## D019 MoIr3, r²SCAN geometry
HSE06 + Boltzmann transport with a constant relaxation time results
remark: the same calculation in r2SCAN missed its lab check on Hall coefficients for a constant mean free path; a component's sign depends on the scattering that is assumed
ordinary weak-field Hall coefficient at 295 K (negative if electron-like) (field along a): 1.68 ×10⁻¹⁰ m³/C
ordinary weak-field Hall coefficient at 295 K (negative if electron-like) (field along c): 3.74 ×10⁻¹⁰ m³/C
ordinary weak-field Hall coefficient at 295 K (negative if electron-like) (averaged over directions): 2.37 ×10⁻¹⁰ m³/C

## amorphous HfO2 surface with an OH density of 6.7 nm⁻², inhibitor layer of 1-hexyne (bound by BuCCH + OH* → C6H9* + H2O), surface cell area 1.19 nm², 0.8 molecules nm⁻²
r2SCAN+rVV10 results
remark: one patch of a glass that a learned potential made
mean length of the C-Hf bonds to the surface: 2.27 Å
mean Bader charge of a molecule's largest adsorbed fragment: -0.69 e
change in the cell's dipole moment from the uninhibited surface (positive if its positive end points outward): -0.09 e Å

## In1 S2 Ta1 (P6_3/mmc), r²SCAN geometry
HSE06 + Boltzmann transport with a constant mean free path results
remark: not checked against measurements; without dispersion, so weakly bound layers or chains may lie too far apart
transverse orbital magnetoresistance Δρ/ρ (averaged over three axes, with field times mean free path at 100 T nm): 1.5 %
transverse orbital magnetoresistance Δρ/ρ (averaged over three axes, with field times mean free path at 1000 T nm): 30 %
longitudinal orbital magnetoresistance Δρ/ρ (averaged over three axes, with field times mean free path at 100 T nm): 0.39 %
longitudinal orbital magnetoresistance Δρ/ρ (averaged over three axes, with field times mean free path at 1000 T nm): 7.0 %

## NH3 adsorbed on Ru(0001) precovered with 1.3 dmbd per nm², 1.59 nm² cell, dmbd: 2,3-dimethylbutadiene
optB88-vdW//rev-vdW-DF2 results
remark: the same calculation in rev-vdW-DF2 missed its lab check on clean surfaces
adsorption energy (negative if bound): -0.91 eV

## the reaction AlH2(N(CH3)2)* → AlH2* + N(CH3)2* on Mo(110)
rev-vdW-DF2 results
remark: this method puts whole depositions too far uphill
reaction energy (each species adsorbed separately): 0.00 eV

## amorphous In-Ga-Zn oxide (In:Ga:Zn = 3:1:2), O atom (neighbours Ga at 1.83 Å (which has 4 O), Zn at 1.86 Å (4 O), In at 2.08 Å (5 O); 3.05 Å from the defect) at an O vacancy holding one H (charge +1; as H on metal; the missing O was bonded to 2 In, 1 Ga and 1 Zn; nearest metals In at 2.0 Å, In at 2.2 Å, Ga at 2.3 Å, Zn at 2.9 Å and Ga at 3.3 Å)
HSE06 on r2SCAN geometries results
remark: such values missed their lab check; a learned potential made the glass
quadrupole coupling C_Q of ¹⁷O: 5.41 MHz
field-gradient asymmetry η: 0.25

## Cu(C2H3N3)(H2O)2⁺ (aq), T-shaped, singlet, ligand bound by 1 ring N, protonated at ring N; ligand, in any protonation state: 1,2,3-triazole
B3LYP-D4/C-PCM with no outer waters results
bond length from Cu to the ligand's ring N: 1.917 Å
shortest bond length from Cu to water: 1.960 Å
longest bond length from Cu to water: 2.338 Å

## removal of PF3 from gaseous Ir(PF3)3 to leave Ir(PF3)2
r2SCAN-D4//ωB97X-D3(BJ) results
remark: not checked against measurements
bond dissociation energy at 0 K: 2.07 eV

## gaseous ScI2(OH), name: hydroxodiiodoscandium
ωB97M-V without VV10//ωB97X-D3(BJ) results
remark: not checked against measurements
mean static electronic polarizability: 16.4 Å³

## Hf1 Ni2 Sb1 (P6_3/mmc)
DFT-r2SCAN results
lattice constant a: 4.179 Å
lattice constant c: 8.228 Å

## clean tungsten (110) surface, reaction MoF6 → MoF5* + F* at a full inhibitor layer of pyridine (bound by pyridine → C5H4N* + ½ H2; 4.7 per nm²), supercell area 1.48 nm², p_gas = 10 Pa
transition-state theory on r2SCAN+rVV10 results
remark: not checked against measurements; each molecule is taken to wait as the bound ion; from a constrained structure, not a true saddle; other bonds change too; the adsorbed precursor is ionized, so this holds only at about one per cell; the inhibitors move aside, over an unknown barrier; the top may be a constrained point on the way into the layer; with estimated vibrations
Arrhenius activation energy of the reaction from the adsorbed state (400 °C): 1.43 eV
log10 of the prefactor of the reaction from the adsorbed state in s⁻¹ (400 °C): 12.2
log10 of the rate constant of the reaction from the adsorbed state in s⁻¹ (400 °C): 1.5
log10 of the forward rate per site in s⁻¹, ignoring the reverse reaction (400 °C): 1.5

## bare AlN(10-10), S atom (bonded to H and C, and to Al of the surface) of intact adsorbed EtSH, coverage 1.08 per nm²
HSE06 ΔSCF on r2SCAN+rVV10 geometries results
remark: not checked against measurements; at best metastable, as a reacted form is lower
core-level S 2p3/2 binding-energy shift (relative to S bonded to H and C in gaseous EtSH): 0.26 eV

## gaseous FeI2(CO), name: carbonyldiiodoiron
ωB97M-V//ωB97X-D3(BJ) results
ground-state spin multiplicity: 5

## ScI3 adsorbed on Sc/Si-terminated ScSi(010) (axes c < a < b)
RPBE//rev-vdW-DF2 results
remark: the same calculation in rev-vdW-DF2 missed its lab check
adsorption energy (negative if bound): -2.90 eV
formation energy (against Sc(s), HI(g) and H2(g)): -7.02 eV

## HNEtMe adsorbed on TiN(111), with a full layer of NH in the places of the next N, coverage 1.08 per nm², intact
r2SCAN+rVV10 results
remark: an idealized termination
shortest nonbonded distance from adsorbate H to surface H: 2.00 Å

## gas-phase reaction SiH3(NMe2) + NH3 → SiH3(NH2) + HNMe2
ωB97M-V//PBE0-D3(BJ) results
remark: not checked against measurements; the barrier from the reactants' complex may be much higher
activation enthalpy at 298 K (one step, from separated reactants): 106.1 kJ/mol
Gibbs energy of activation at 298 K and 1 bar (one step, from separated reactants): 155 kJ/mol
Gibbs energy of activation at 500 K and 1 bar (one step, from separated reactants): 189 kJ/mol
Gibbs energy of activation at 700 K and 1 bar (one step, from separated reactants): 221 kJ/mol

## monoclinic Ga2O3, carbon interstitial (C_i), charge +4, Cs symmetry, atom: the defect's C, with 3 O as neighbours
DFT-r2SCAN results
remark: further local modes may be missing
single-atom (Einstein) wavenumber (stiffest axis, with all other atoms held): 1250 cm-1
single-atom (Einstein) wavenumber (middle axis, with all other atoms held): 1182 cm-1
single-atom (Einstein) wavenumber (softest axis, with all other atoms held): 762 cm-1

## InGaZnO4 (amorphous, low density, 5.53 g/cm³), O atom (bonded to 2 Ga and 1 Zn; 2.78 Å from the defect) at an O vacancy holding one H (charge -1; as H on metal; the missing O was bonded to 1 In, 2 Ga and 1 Zn; nearest metals Ga at 1.8 Å, In at 2.5 Å, Ga at 2.5 Å, Zn at 2.7 Å and Zn at 2.9 Å)
DFT-r2SCAN results
remark: not checked against measurements; a learned potential made the glass; it may ionize in a larger cell; metals trap two of the electrons, and in HSE06 such forms are almost never as stable as charge +1; includes a lasting rearrangement of the glass; without the cell's charged background, about 0.2 eV higher per unit of positive charge; with the core hole its sign may differ
initial-state O 1s binding-energy shift (relative to its element's mean in the defect-free film): 0.33 eV
initial-state O 1s binding-energy shift (relative to the same atom without the defect): -0.18 eV

## O vacancy near the interface of amorphous Al2O3 on cubic bixbyite In2O3(001), 7.3 Å into the bixbyite In2O3 from interface 1, at a site bonded to 4 In
TASK results
remark: one site in one model; not converged with the cell's size; the same calculation in HSE06 missed its lab check
transition level above valence band of bixbyite In2O3 (+2/+1): 2.30 eV

## NH2 adsorbed on bare Ir(111), coverage 0.98 per nm², intact
rev-vdW-DF2 results
remark: the same calculation in r2SCAN+rVV10 missed its lab check
adsorption energy (negative if bound): -3.01 eV

## gaseous V(O)Me⁻, anion of: methyloxovanadium
ωB97M-V//ωB97X-D3(BJ) results
ground-state spin multiplicity: 4

## C (Fd-3m), Cl on C's site, charge -1, spin 1, about C2v symmetry, nucleus: C with 4 C at 1.48 to 1.56 Å, 1.48 Å from the atom with the most spin, mean of 4 alike
PBEsol on HSE06 geometries results
isotropic ¹³C hyperfine coupling a: -7.84 MHz
axial ¹³C hyperfine coupling b (A∥ = a + 2b): 0.58 MHz
net spin on the atom (in its Voronoi cell): 0.005 electrons

## the aqueous cleavage of the Si-O bond of Si(OH)2F-OSiH3 (a cluster model of SiO2) by OH⁻ with N(CH3)4⁺, 3 further explicit waters, etchant at 1 mol/L, its parts already together, associative path
ωB97M-V/SMD//B3LYP-D4 results
remark: this method missed its lab check
gas-phase electronic part of the Gibbs energy barrier at 25 °C: 53.0 kJ/mol
continuum solvation part of the Gibbs energy barrier at 25 °C: 0.7 kJ/mol
zero-point part of the Gibbs energy barrier at 25 °C: -3.8 kJ/mol
thermal enthalpy part of the Gibbs energy barrier at 25 °C: -4.3 kJ/mol
entropic (-TΔS) part of the Gibbs energy barrier at 25 °C: 7.9 kJ/mol

## isolated neutral S–Cs atom pair, lowest-energy spin-unrestricted solution found
scalar-relativistic r2SCAN results
expectation value of S² (0.25 Å apart): 4.75
expectation value of S² (0.3 Å apart): 2.15
expectation value of S² (0.35 Å apart): 3.75
expectation value of S² (0.4 Å apart): 0.76
expectation value of S² (0.45 Å apart): 0.76
expectation value of S² (0.5 Å apart): 3.76

## aqueous-phase reaction between H2O2 and Si2H6 forming SiH3(OOH) and SiH4, in pure water, 1 M undissociated molecules, continuum solvation only
ωB97M-V/C-PCM//B3LYP-D4 results
remark: checked against only a few measurements
Gibbs energy of reaction at 25 °C: -69.6 kJ/mol

## (0001) face of 4H-SiC with a single hydrogen atom on every outermost silicon, reaction Si-H* + MoO2Cl2 → Si-Cl* + MoHO2Cl, in-plane cell area 0.98 nm²
r2SCAN+rVV10 results
remark: on the hexagonally stacked one of this polytype's two terraces
length of the new Si-Cl bond in the product: 2.07 Å

## MoN (molybdenum mononitride) (Pnma), silver on the nitrogen site, chemical potentials bounded by the elemental phases or spontaneous vacancy formation, competing compounds not considered
optB86b-vdW on r2SCAN geometries results
remark: not checked against measurements; the perfect host can distort, which makes this less sure
solution energy (Mo-rich, Ag from bulk Ag): 6.33 eV
solution energy (N-rich, Ag from bulk Ag): 7.41 eV

## SnO2 (P42/mnm) doped on the O site at an atomic ratio Cl/(Cl + O) = 1.56% (8.6×10²⁰ cm⁻³), ordered neutral dopants, lattice constants fixed at pristine r2SCAN values, dopant site symmetry mm2, SOC neglected
DFT-r2SCAN results
remark: not checked against measurements; another form is close in energy, and other methods may prefer it
Fermi level above the conduction band edge: 1.103 eV

## interstitial O in a stack of monoclinic HfO2(010) between TiN(001) electrodes, 2.1 Å from the electrode's outer plane at interface 1, 9.4×10¹³ per cm²
DFT-HSE06 results
remark: one site in one model; the defect moves or rebonds away from this site; includes another atom's leaving its site; includes a wider rearrangement of the stack; not checked against measurements
formation energy at the electrode's Fermi level (against O2 molecules): -5.86 eV

## crystalline ZrF4 (C2/c), etch reaction ZrF4(s) + Htfac(g) → ZrF3(tfac)(g) + HF(g) (tfac = trifluoroacetylacetonate)
RPBE//r2SCAN+rVV10 results
remark: only r2SCAN+rVV10 has a lab check's verdict
overall reaction energy per atom removed: 0.59 eV

## monoclinic P21/c Hf0.5Zr0.5O2 with 6.25% cation-site Al doping and 1.56% of O sites vacant for charge compensation, epitaxial constraint: polar phase (111), biaxial strain +1%, orientation of lowest energy for this phase, 1 SQS, Hf15Zr15Al2O63
r2SCAN+rVV10 results
remark: the monoclinic phase is strongly distorted
density: 7.593 g/cm³
effective polar phonon frequency: 230 cm-1

## SiCH3 adsorbate on IrSi(011) with Si termination, indexed with axes b < a < c
rev-vdW-DF2 results
net Bader charge on the adsorbate: 0.82 e
work function change on adsorption (one adsorbate per 1.57 nm²): -0.33 eV
highest harmonic wavenumber of the adsorbate: 3037 cm-1